| formula | space group | functional | averaged LO-phonon energy ELO [meV] |
|---|---|---|---|
| orthorhombic CaLaCuSeS₂ | No. 63 | r2SCAN | 32 |
| tetragonal Mg₂ZnMoN₄ | No. 121 | r2SCAN | 77 |